DFT results

Zn$_2$HgAsI$_3$ in Pm, monoclinic was studied in LDA (remark: without LO-TO splitting), where its maximum zone-center phonon frequency (no LO-TO splitting) equals 272 1/cm.
Within HSE06, Mg$_2$Cd$_2$Se$_3$Te in Pm, monoclinic is found to have a theoretical bandgap energy of 1.94 eV.